protonolysis reaction SiBr4(g) + N2H4(g) → SiBr3NHNH2(g) + HBr(g) | PW6B95-D3(BJ)//ωB97X-D3(BJ) (remark: the same calculation in ωB97M-V missed its lab check on activation energies) | enthalpy of activation at 298 K (singlet pathway, from separated reactants) 35.8 kJ mol⁻¹
Ru(0001)-(2×2) with 0.25 ML of O in hcp sites, O atom (bonded to H and C, and to Ru of the surface; donating an H bond to O) of intact adsorbed iPrOH, θ = 0.99 nm⁻² | r2SCAN+rVV10 | internuclear distance of the oxygen-hydrogen bond 0.97 Å | internuclear distance of the oxygen-carbon bond 1.47 Å | O(adsorbate)-Ru(surface) bond distance 2.19 Å | r(H···O) as hydrogen-bond donor 2.26 Å | height relative to the topmost heavy atom of the surface before adsorption 1.0 Å
CF2 adsorbed on the hydroxylated bixbyite In2O3 (111) surface (3.4 bridging OH nm⁻²), molecular adsorption, coverage 0.56 nm⁻² | r2SCAN+rVV10 (remark: electrons probably enter the slab's conduction band, so it's sensitive to the cell and method; a lower structure may have been missed; a bond of the surface opens) | Bader charge on the adsorbate (net, positive for electron loss) 1.03 e | change in vacuum level on adsorption -0.16 eV
the aqueous cleavage of the Si-N bond of Si(OH)-NH at a corner of the cage Si4(NH)6, whose other corners bear H (a cluster model of silicon nitride) by water, 3 further explicit waters, in pure water, direct path with no adduct | ωB97M-V/SMD//B3LYP-D4 (remark: this method missed its lab check) | ΔG of the reactant complex vs. separated reactants (25 °C) 6.8 kJ mol⁻¹ | Gibbs free energy of the transition state (Si–O formation, Si–N cleavage) relative to the separated reactants at 25 °C 57.5 kJ mol⁻¹ | relative free energy of the product complex (PC) at 25 °C, with the sum of the isolated reactants set to zero -83.5 kJ mol⁻¹
gas-phase reaction ZrBr4 + NH3 → ZrBr3(NH2) + HBr | ωB97M(2)//PBE0-D3(BJ) (remark: not checked against measurements; the barrier from the reactants' complex may be much higher) | one-step enthalpic barrier at 298 K, measured from the isolated reactants 82.5 kJ mol⁻¹
gaseous GeH(OMe), name: hydrido(methoxo)germanium | B2GP-PLYP-D3(BJ)//ωB97X-D3(BJ) (remark: not checked against measurements) | vertical IP 9.25 eV | adiabatic ionization energy 8.68 eV | EA (vertical) 0.35 eV | electron affinity E(optimized neutral) − E(optimized anion) 0.56 eV | vertical detachment energy (VDE) of the anion 0.71 eV
gaseous c-C5F10, name: decafluorocyclopentane | binary-encounter-Bethe (BEB) theory on Hartree-Fock orbitals with an ωB97M-V threshold (remark: not checked against measurements; its ionization threshold is unsure) | electron energy at the ionization cross section maximum 126 eV
bcc Mo(110) / Lu-terminated CrB-type LuSi(010) junction, bottom-to-top order, 9:4 surface-cell match, maximum strain 1.5%, 19° twist between close-packed rows of successive crystals | r2SCAN meta-GGA (remark: this method missed its lab check; an idealized interface) | work of adhesion of LuSi on Mo 2.54 J/m²
Si3N4 (amorphous, surface F: 4.3 nm⁻², surface NH: 4.3 nm⁻²), etch step (*N)3SiF + HF(g) + H2O(g) → (*N)2SiF2 + *NH + H2O(g) (HF breaking the Si-N back bond, with H2O as the proton's relay), central Si with r(Si–F) = 1.58 Å and r(Si–N) = 1.73, 1.77, 1.80 Å before reaction, scissile bond 1.77 Å, A_cell = 1.16 nm² | rev-vdW-DF2//r2SCAN+rVV10 (remark: not checked against measurements; a better way to the gas may need less; its edge-sharing tetrahedra may be unusually reactive; one patch of a glass that a learned potential made; one site of one small amorphous model; the surface is metastable, as it has a lower form) | desorption energy of the gas-phase product 0.38 eV
InGaZnO4 [P2/m, No. 10], Pt_Ga, ordered cation arrangement, net magnetization 1 μB (q = +2), 0 μB (q = +1) | r2SCAN meta-GGA (remark: one charge would lose its carrier to a band; this method missed its lab check) | charge-state transition level (+1/+2) referenced to the VBM -0.19 eV | charge-state transition level (+1/+2) under the CBM 1.98 eV
ferroelectric LiNbO3 [R3c], H on O's site | r2SCAN with HSE06 band edges (remark: a further charge may be stable; this method missed its lab check) | upper limit of the stable charge-state range 3 e | minimum stable charge q_min 0.00 e
Si(001)-2×1 surface without adsorbates, band of the symmetric C-H stretch of CH3 bonded to Si (one mode per cell) at the reacting site after the step SiH3CH3(g) → SiH2CH3* + H* (at the two atoms of one dimer (bare Si and bare Ge)), 2.4 nm² per periodic cell | rev-vdW-DF2 (remark: not checked against measurements; the product may have lower forms) | infrared intensity per cell for polarization perpendicular to the surface 0.0 km/mol
Al(acac)Cl* → Al(acac)* + Cl* on the Al/Ni-terminated NiAl(110) surface, acac: acetylacetonate | rev-vdW-DF2 | d(Al–Cl) at the transition state for the bond being cleaved 4.36 Å | ν_imag of the transition state (magnitude, slab frozen) 19 cm⁻¹ | q_ads(TS), net Bader charge 0.23 e | zero-point energy correction to the forward activation energy -0.01 eV
gas-phase silylation Rh(acac)(cod) + SiH4 → Rh(SiH3)(cod) + Hacac, Hacac: acetylacetone (enol), acac: acetylacetonate, cod: 1,5-cyclooctadiene | ωB97X-D3(BJ) | internuclear separation of the reacting Rh–O bond in the first reactant 2.05 Å | Mayer bond order (MBO) of the reactive Rh–O bond in the first reactant 0.70 | Hirshfeld charge of Rh in the first reactant 0.34 e | H–Si bond length (reacting bond, second reactant) 1.48 Å | H–Si Mayer bond order in the second reactant (reacting bond) 0.96
Pca2₁ Hf0.5Zr0.5O2 with 6.25% Ce on the cation sites, (111)-oriented film at -1% biaxial strain, single Hf15Zr15Ce2O64 special quasirandom structure | r2SCAN+rVV10 | density ρ 8.254 g/cm^3 | effective IR-active phonon frequency 308 cm⁻¹
V_O with added F near the a-Al2O3/a-In3GaZn2O8 interface, 0.4 Å from interface 1 on the amorphous Al2O3 side | r2SCAN meta-GGA (remark: one site in one model; a lower structure may be missing; not checked against measurements) | passivation energy with respect to molecular F2 for EF at midgap of amorphous In3GaZn2O8 (exothermic < 0) -3.33 eV | ΔE_pass for HF → passivated defect + 1/2 H2, EF at midgap of a-In3GaZn2O8 (negative = exothermic) -0.51 eV
Ru-substituted hexagonal MoSi2(10-11) (one Mo site, 1.7 Å below the Si-terminated surface) | RPBE on rescaled rev-vdW-DF2 geometries (remark: the same calculation in rev-vdW-DF2 missed its lab check on pure metals) | substitution energy of Ru for Mo relative to bulk Ru and bulk Mo -0.09 eV | segregation energy E_seg with respect to the same type of site at a depth of 4.6 Å (negative if this site is favoured) -0.24 eV
Cl2 adsorbed on 4H-SiC(0001) with monolayer H termination of the top Si atoms, molecular adsorption, coverage 1.02 nm⁻² | r2SCAN+rVV10 | Bader charge on the adsorbate (net, positive for electron loss) -0.06 e | change in vacuum level on adsorption 0.23 eV
near-interface O vacancy in Al2O3/Si(001), in amorphous Al2O3, 6.7 Å from interface 1 (Al2O3 on the top Si(001) surface), site bonded to 3 Al | r2SCAN meta-GGA (remark: one site in one model; a metastable level in HSE06; includes a wider rearrangement of the stack; not converged with the cell's size; the same calculation in HSE06 missed its lab check) | thermodynamic charge-state transition energy (+1/0) from the top of the silicon valence band 0.33 eV
SF6 on bare C-type (bixbyite) Y2O3(111), coverage 0.52 per nm², reacted: split into SF4 (on Y) and 2 × F (on Y), 2 S-F bonds opened | HSE06-D3//r2SCAN+rVV10 (remark: not checked against measurements; other products may be lower) | adsorption energy with surface reaction, referenced to the gas-phase molecule (exothermic negative) -1.21 eV
SiHI2* dissociation to SiHI* + I* at the (111) surface of molybdenum | rev-vdW-DF2 (remark: this method missed its lab check; the saddle is mainly another motion than the bond's breaking; a reactant or product has no intact minimum; further bonds break past the saddle) | energy barrier for the surface reaction from the adsorbed initial state 0.03 eV
(La,Sc):HfO2, tetragonal P42/nmc, 6.25% La plus 6.25% Sc cation-site substitution with compensating vacancies on 3.12% of O sites, fully relaxed Hf28La2Sc2O62 supercell, one special quasi-random structure | r2SCAN+rVV10 (remark: not checked against measurements; the tetragonal cell is distorted, and is tetragonal only on average) | average high-frequency dielectric constant ε∞ 4.71
layered hexagonal (held flat) ZnO with Li on 4.17% of the cation sites and Ga on 4.17% of the cation sites, stress-free, one quasi-random Zn44Li2Ga2O48 cell | HSE06 on r2SCAN+rVV10 geometries (remark: not checked against measurements) | valence band offset relative to the wurtzite phase (anion-aligned) -0.04 eV | ΔCBM vs. wurtzite, anion alignment 0.04 eV
Ca-Sn co-doped wurtzite GaN with 16.7% Ca and 16.7% Sn on the cation sites, fully relaxed Ga32Ca8Sn8N48 supercell, one special quasi-random structure | HSE06 hybrid DFT (remark: not checked against measurements) | ε⊥(0) relative to c at fixed strain 10.52 | low-frequency dielectric constant for E ∥ c, clamped cell 11.99
one Cu atom on free-standing pristine graphene, where it lands, in a periodic sheet of 72 atoms | r2SCAN+rVV10 | Φ (atom side) 4.27 eV
solid Cu2(C10H17N2)2 (C10H17N2 has SMILES CC1(C)CC2CC(C)(C)[N-]C2=N1), molecular crystal, space group Pbca, 4 formula units per primitive cell | PBE0-D4//rev-vdW-DF2 (remark: the same calculation in rev-vdW-DF2 missed its lab check on differences between like compounds; melting and decomposition are ignored; this method overstates metal-organics' vapor pressures, on average over tenfold) | log10(p_vap/Pa) at 25 °C -6.6 | log10(p_vap/Pa) at 200 °C 2.1 | log10(p_vap/Pa) at 250 °C 3.5 | log10(p_vap/Pa) at 300 °C 4.7 | temperature at which the vapour pressure of the solid reaches 1 Torr 473 K
the gas-phase reaction B(iBu)Cl2 → BHCl2 + Me2C=CH2 | transition-state theory on CCSD(T)//PBE0-D3(BJ) (remark: not checked against measurements) | log10 k_uni (s⁻¹) in the high-pressure limit at 200 °C -3.8 | log10 k_uni (s⁻¹) in the high-pressure limit at 300 °C -0.9 | log10 k_uni (s⁻¹) in the high-pressure limit at 400 °C 1.2
α-Al2O3 [R-3c], P on O's site, net spin 0 μB at charge +7 and 1 μB at charge +6 | r2SCAN meta-GGA (remark: it has rearranged away from the named sites; one charge is never the lowest (negative U); the same atoms are lower as another defect; an unsure charge correction; this method missed its lab check) | charge-state transition level (+6/+7) referenced to the VBM 2.50 eV | charge-state transition level (+6/+7) under the CBM 4.65 eV
gas-phase NbH homolysis to Nb and H | B2GP-PLYP-D3(BJ)//ωB97X-D3(BJ) (remark: not checked against measurements) | 0 K bond dissociation energy 2.66 eV
clean (-111)-oriented slab of monoclinic ZrO2, reaction Zr* + SiCl4(g) → [1 Si in Zr's place]* + ZrCl4(g) at a top Zr atom (originally bonded to 6 O), 1.33 nm² slab cell | r2SCAN+rVV10 (remark: not checked against measurements) | reaction energy for the conversion step 0.94 eV
bare (110) face of tungsten, reaction SiH(NMe2)3 → SiH(NMe2)2* + NMe2* (SiH(NMe2)3 = tris(dimethylamino)silane), in-plane cell area 1.13 nm² | r2SCAN+rVV10 | Bader partial charge on the reacting W atom in the transition-state structure 0.36 e | Bader partial charge on the reacting Si atom in the transition-state structure 2.04 e | Bader partial charge on the reacting N atom in the transition-state structure -1.25 e
reaction WCl6(g) + 5 SiH4(g) → WSi2(s) + 3 SiCl2(g) + 10 H2(g), per WCl6 consumed | rev-vdW-DF2 (remark: this method missed its lab check, putting depositions too far uphill) | electronic energy change of the reaction, ΔE -0.68 eV | Gibbs free energy change at 200 °C for gaseous reactants and products each at 1 bar -5.28 eV | Gibbs free energy change at 300 °C for gaseous reactants and products each at 1 bar -6.14 eV | Gibbs free energy change at 400 °C for gaseous reactants and products each at 1 bar -7.03 eV